First-principles data

HSE gives YCu2GeAs [I4mm] (using the YRu2GeAs cell parameters) a calculated band gap of 0.00 eV.